First-principles data

According to r2SCAN with HSE06 band edges, the point defect Ca_Ti in anatase TiO2 (at the chemical-potential limit giving the lowest formation energy, Δμ(Ca) = -6.19 eV, Δμ(Ti) = -7.8 eV (elemental references)) (remark: not checked against measurements) has a formation energy (charge +2, Fermi level at VBM) of 2.82 eV, a formation energy (charge 0, Fermi level at VBM) of 4.87 eV, a formation energy (charge -2, Fermi level at VBM) of 6.70 eV and a formation energy ΔEf with the Fermi level at the center of the bandgap of 3.07 eV.

At the r2SCAN with HSE06 band edges level, the point defect Hf_Ga in corundum-type Ga2O3 (at the chemical-potential limit giving the lowest formation energy, Δμ(Hf) = -4.74 eV, Δμ(Ga) = -0.17 eV (elemental references)) (remark: not checked against measurements) shows a formation energy (charge +1, Fermi level at VBM) of -2.57 eV and a formation energy ΔEf with the Fermi level at the center of the bandgap of -0.25 eV.

According to r2SCAN with HSE06 band edges, the point defect P_i in monoclinic HfO2 [No. 14] (at the chemical-potential limit giving the lowest formation energy, Δμ(P) = 0 eV (elemental reference)) (remark: a lower state may be missing; not checked against measurements) has a formation energy (charge -3, Fermi level at VBM) of 18.23 eV and a formation energy ΔEf with the Fermi level at the center of the bandgap of 2.83 eV.

At the r2SCAN with HSE06 band edges level, the point defect In_Hf in ordered Hf0.5Zr0.5O2 [No. 65] (at the chemical-potential limit giving the lowest formation energy, Δμ(In) = -2.98 eV, Δμ(Hf) = -9.21 eV (elemental references)) (remark: the host itself is unstable; the chemical potentials are unsure; not checked against measurements) shows a formation energy (charge +1, Fermi level at VBM) of 2.23 eV, a formation energy (charge -1, Fermi level at VBM) of 2.48 eV and a formation energy ΔEf with the Fermi level at the center of the bandgap of -0.17 eV.

According to r2SCAN with HSE06 band edges, B on Si's site in diamond cubic Si [Fd-3m] (in the growth that favours it most, with chemical potentials relative to the elements of -0.06 eV for B and 0 eV for Si) (remark: not checked against measurements) has a formation energy (charge -1, Fermi level at VBM) of 1.34 eV and a formation energy ΔEf with the Fermi level at the center of the bandgap of 0.77 eV.

According to r2SCAN+rVV10 with HSE06 band edges, the point defect Mo_i in ordered InAs0.25P0.75 [No. 215] (ordered alloy, at the chemical-potential limit that minimizes the defect formation energy, μ_Mo = -0.74 eV referenced to the element) (remark: a lower state may be missing; an unsure finite-size correction; not checked against measurements) has a formation energy (charge +4, Fermi level at VBM) of 2.72 eV and a formation energy (charge +3, Fermi level at VBM) of 2.80 eV.

According to r2SCAN with HSE06 band edges, the point defect Gd_Al in wurtzite AlN (at the chemical-potential limit giving the lowest formation energy, Δμ(Gd) = -2.62 eV, Δμ(Al) = -2.23 eV (elemental references)) (remark: not converged with the cell's size; the guest's 4f shell is frozen; not checked against measurements) has a formation energy (charge 0, Fermi level at VBM) of 2.33 eV, a formation energy (charge -1, Fermi level at VBM) of 8.30 eV and a formation energy ΔEf with the Fermi level at the center of the bandgap of 2.33 eV.

At the r2SCAN with HSE06 band edges level, the point defect C_O in tetragonal BaTiO3 [No. 99] (Wyckoff position 2c, coordinated by 2 Ti at an average distance of 1.99 Å, most favourable growth conditions, Δμ_C = 0 eV and Δμ_O = -4.55 eV relative to the elemental phases) (remark: the perfect host is probably unstable at 0 K; not checked against measurements) shows a formation energy (charge +4, Fermi level at VBM) of -6.15 eV, a formation energy (charge +3, Fermi level at VBM) of -3.25 eV, a formation energy (charge +2, Fermi level at VBM) of -1.27 eV, a formation energy (charge +1, Fermi level at VBM) of 1.08 eV, a formation energy (charge 0, Fermi level at VBM) of 3.33 eV and a formation energy (charge -1, Fermi level at VBM) of 5.78 eV.